Computed values

When MgNaKF4 (No. 107) (-1.2% biaxial strain in the (001) plane) is calculated with PBEsol, the energy relative to the unstrained cell is 1.927 meV/atom and the mean in-plane stress, positive in tension is -1.476 GPa. When double perovskite OsCaBa2O6 (-0.5% biaxial strain in the (111) plane) is calculated with PET-OMat-S (machine-learned potential) (remark: not the ground state), the energy relative to the unstrained cell is 0.471 meV/atom and the mean in-plane stress, positive in tension is -0.978 GPa. When ordered Ga0.25Al0.75As (No. 38) (+3% uniaxial strain along [100]) is calculated with PBEsol, the energy relative to the unstrained cell is 6.462 meV/atom and the uniaxial stress, positive in tension is 2.998 GPa. When ordered In0.5Ga0.5S (No. 164) (+1.5% biaxial strain in the (0001) plane, other dimensions held) is calculated with PBE+D3(BJ), the energy relative to the unstrained cell is 3.378 meV/atom and the mean in-plane stress, positive in tension is 1.595 GPa. We ran SevenNet-0 (machine-learned potential) on lanthanum yttrium oxide (No. 12) (-1% biaxial strain in the (001) plane) and found that its energy relative to the unstrained cell is 2.281 meV/atom and its mean in-plane stress, positive in tension is -2.398 GPa. We ran RPBE on Zn2HgCdSe4 (No. 156) (-1% biaxial strain in the (11-20) plane) and found that its energy relative to the unstrained cell is 1.183 meV/atom and its mean in-plane stress, positive in tension is -0.672 GPa. We ran PET-OMAD-S+D3(BJ) (machine-learned potential) on ordered Sn0.5Ge0.5N (No. 46) (-1% biaxial strain in the (001) plane) and found that its energy relative to the unstrained cell is 2.119 meV/atom and its mean in-plane stress, positive in tension is -2.567 GPa. We ran PET-OMat-S (machine-learned potential) on ZrTi3Si8 (C222) (+2% uniaxial strain along [100]) and found that its energy relative to the unstrained cell is 4.013 meV/atom and its uniaxial stress, positive in tension is 4.201 GPa. We ran PET-OMat-S (machine-learned potential) on Mo2NbTa2C5 (No. 139) (-3% biaxial strain in the (001) plane) and found that its energy relative to the unstrained cell is 49.42 meV/atom and its mean in-plane stress, positive in tension is -26.12 GPa. When WTiLi2O6 (No. 146) (-2.25% uniaxial strain along [0001], other dimensions held) is calculated with PBE, the energy relative to the unstrained cell is 4.149 meV/atom and the uniaxial stress, positive in tension is -5.299 GPa. We ran PET-OMat-S (machine-learned potential) on GaInPSb (No. 156) (+1% biaxial strain in the (0001) plane) and found that its energy relative to the unstrained cell is 1.974 meV/atom and its mean in-plane stress, positive in tension is 1.110 GPa. When Mg2GeSiO6 (R3) (-2.4% biaxial strain in the (0001) plane) is calculated with MACE-MPA-0+D3(BJ) (machine-learned potential), the energy relative to the unstrained cell is 16.82 meV/atom and the mean in-plane stress, positive in tension is -12.39 GPa.